diamond cubic elemental silicon, W at a substitutional site (W_{Si}), charge 0, spin 1, about Td symmetry, nucleus: Si with 3 Si at 2.36 Å and 1 W at 2.45 Å, 2.45 Å from the atom with the most spin, mean of 4 alike by r²SCAN on HSE06 geometries (remark: the isotropic part lacks core polarization) → ²⁹Si isotropic hf coupling (A_xx + A_yy + A_zz)/3 28.4 MHz, anisotropic ²⁹Si hyperfine constant b (A∥ = a + 2b) 0.63 MHz